DFT results

Ra2CaC6O6N6 (R-3)
functional: r²SCAN shifted to the HSE06 gap
energy at which direct absorption first reaches 1 per micrometre: 6.11 eV
calculated absorption onset relative to the band gap: 0.04 eV
energy at which direct absorption first reaches 10 per micrometre: 6.14 eV
coefficient of direct absorption for 589 nm light: 0.00 per μm
ideal solar conversion efficiency of a 0.5 micron thick PV cell without phonon-assisted absorption: 0.0 %

Dy9Sb5O5 (P4/n)
functional: DFT-r2SCAN
ħω_p: 2.30 eV
RMS Fermi velocity: 4.47 ×10⁵ m/s
bulk resistivity × electron mean free path: 45.4 ×10⁻¹⁶ Ω m²
minimum unscreened plasma frequency: 1.09 eV
maximum plasma frequency: 2.71 eV
ρλ product along the best axis: 33.7 ×10⁻¹⁶ Ω m²

rubidium silver manganese bromide (RbAg2MnBr8) (P-1)
functional: r²SCAN+U+rVV10
volume: 29.5 Å^3/atom

gadolinium magnesium chromium oxide (Gd2MgCrO6) (P-1)
functional: r²SCAN+U shifted to the HSE06 gap
n_∞: 2.17
electronic contribution to the dielectric constant: 4.69
refractive index at 589 nm: 2.25
birefringence in the long-wavelength limit: 0.144
Δn(589 nm): 0.215
energy at which direct absorption first reaches 1 per micrometre: 2.63 eV

BaIr2GeB (I4mm)
functional: DFT-r2SCAN
mean net atomic charge of Ba from Bader analysis: 1.29 e
mean net atomic charge of Ir from Bader analysis: -0.66 e
mean net atomic charge of Ge from Bader analysis: 0.03 e
mean net atomic charge of B from Bader analysis: 0.00 e

Ca2CuNSe (P4/mmm)
functional: DFT-r2SCAN
electron effective mass in the ab plane: 0.82 m_0
electron effective mass along c: 0.21 m_0

cesium calcium vanadium oxide (CsCaVO4) (P21/m)
functional: r²SCAN shifted to the HSE06 gap
refractive index along the b axis at 589 nm: 1.77
refractive index (589 nm, nearly ⊥ ab plane): 1.80
RI at 589 nm (vibration direction 3° from a): 1.86

thorium aluminum carbide (Th3Al2C2) (I4/mmm)
functional: DFT-r2SCAN
ρλ along the worst axis: 46.7 ×10⁻¹⁶ Ω m²

Ca4Cu3Ag intermetallic (Pmm2)
functional: DFT-r2SCAN
Im ε_inter at ħω = 0.5 eV: 40
Im ε_inter at ħω = 0.75 eV: 41
Im ε_inter at ħω = 1 eV: 27
Im ε_inter at ħω = 1.25 eV: 15
Im ε_inter at ħω = 1.5 eV: 13
Im ε_inter at ħω = 2 eV: 12

NbMoBr6Cl4 (P1)
functional: DFT-HSE06
calculated band gap: 1.30 eV

HgAs (R-3m)
functional: r²SCAN+rVV10 shifted to the HSE06 gap
n_∞: 4.05
electronic contribution to the dielectric constant: 16.4
refractive index at 589 nm: 4.16
birefringence in the long-wavelength limit: 0.074
Δn(589 nm): 0.079
energy at which direct absorption first reaches 1 per micrometre: 0.91 eV

Rb2Pt(CN)4 (Imma)
functional: DFT-r2SCAN
mean net atomic charge of Rb from Bader analysis: 0.90 e
mean net atomic charge of Pt from Bader analysis: 0.63 e
mean net atomic charge of C from Bader analysis: 0.85 e
mean net atomic charge of N from Bader analysis: -1.46 e